According to DFT-HSE06, Nb14MoIn (P4/mmm) has a N(E) within ~0.4 eV of EF of 0.861 states/eV per atom.

According to DFT (LDA), SnGe7 (Imm2) has a N(E) within ~0.4 eV of EF of 0.072 states/eV per atom.

According to DFT-HSE06, a sodium dopant on a germanium site (Na(Ge)) in tetragonal FeGe₂ (I4/mcm) (substitution level 1/16) has a N(E) within ~0.4 eV of EF of 0.263 states/eV per atom, a spin polarisation near the Fermi level of 6.60 %, a cell spin magnetic moment of 17.39 Bohr magnetons and a maximum spin magnetic moment on a single atom of 2.667 Bohr magnetons.

According to vdW-DF-C09, the neutral selenium vacancy (V(Se)) (site 2 of 5) in a sheet of Mo₄NbSSe₉ (calculated in a cell of 30 atoms) has a N(E) within ~0.4 eV of EF of 0.454 states/eV per atom.

At the optB88-vdW level, tetragonal Ir₃Zr₂Mg (P4/mmm) shows a N(E) within ~0.4 eV of EF of 0.529 states/eV per atom.

At the r²SCAN+rVV10 level, orthorhombic Co₆Hf₃B₃Si₂Ge (Fmm2) shows a N(E) within ~0.4 eV of EF of 0.432 states/eV per atom and a mixing energy relative to HfCo₂BSi and HfCo₂BGe in the I4mm structure of 2.835 meV atom⁻¹.

According to r²SCAN+D3(BJ)+SOC, an iodine dopant on a sulfur site (I(S)) (site 4 of 4) in 6R-TaS₂ (substitution level 1/16) has a N(E) within ~0.4 eV of EF of 0.518 states/eV per atom.

According to HSE12, NbAu2Ag (Cm) has a N(E) within ~0.4 eV of EF of 0.420 states/eV per atom.

According to DFT-HSE06, the neutral phosphorus vacancy (V(P)) in tetragonal Ir₅ZrP (P4/mmm) (calculated in a cell of 28 atoms) has a N(E) within ~0.4 eV of EF of 0.560 states/eV per atom.

According to DFT-PBEsol, a neutral calcium-on-zinc antisite (Ca(Zn)) in orthorhombic ZnNi₂Ca₂ (Immm) (calculated in a cell of 40 atoms) has a N(E) within ~0.4 eV of EF of 0.521 states/eV per atom.

According to DFT-r2SCAN, trigonal Pt₂Sn₄Ta₂PSe₁₅ (P3m1) (dopants on mutually distant sites) has a N(E) within ~0.4 eV of EF of 0.296 states/eV per atom.

According to DFT-HSE06, monoclinic Hf₂YN₃ (C2/m) has a N(E) within ~0.4 eV of EF of 0.205 states/eV per atom.

According to DFT-HSE06, Cu substituting for Si (next to 8 Mo and 2 Si) in Mo5Si3 (C2/c) (1 in 12) has a N(E) within ~0.4 eV of EF of 0.444 states/eV per atom.

At the DFT-r2SCAN level, the neutral magnesium vacancy (V(Mg)) (site 5 of 5) in tetragonal BiInMg₁₄ (P4/mmm) (calculated in a cell of 32 atoms) shows a N(E) within ~0.4 eV of EF of 0.387 states/eV per atom.

According to DFT-PBEsol, a silicon dopant on a germanium site (Si(Ge)) in trigonal Al₃NiY₃Ge₂ (P31m) (substitution level 1/6) has a N(E) within ~0.4 eV of EF of 0.443 states/eV per atom.

According to r²SCAN+SOC, monoclinic BiGaSr₄ (C2/c) has a N(E) within ~0.4 eV of EF of 0.650 states/eV per atom.